DFT results

Q: What does PBEsol give for La2RhPt3Sn4 (space group P-4m2)?
A: The formation energy is -0.88 eV atom⁻¹.

Q: What does AM05 give for AgPd₇Al₈ (space group Cm) (remark: doubtful: it includes the strain energy of another functional's geometry)?
A: The formation energy is -0.62 eV atom⁻¹.

Q: What does PBEsol give for BaAl₂SnO₆ (space group P4/mmm)?
A: The formation energy is -2.37 eV atom⁻¹.

Q: What does r²SCAN give for FeNi₃ (space group I4/mmm)?
A: The formation energy is -0.10 eV atom⁻¹.

Q: What does PET-OMAD-S (machine-learned potential) give for AuLiS (space group Cmcm)?
A: The formation energy is -0.65 eV atom⁻¹.

Q: What does r²SCAN give for Zr4CoRh5Sn4 (space group Pm) (remark: doubtful: it includes the strain energy of another functional's geometry)?
A: The formation energy is -0.79 eV atom⁻¹.

Task: estimate the LDA result for Sr5Ge3O8 (space group I4mm) (remark: doubtful: it includes the strain energy of another functional's geometry).
Answer: formation energy -2.34 eV atom⁻¹

Task: estimate the SevenNet-0 (machine-learned potential) result for VSn₂PtSe₈ (space group P-3m1) (remark: doubtful: it includes the strain energy of another functional's geometry).
Answer: formation energy -0.40 eV atom⁻¹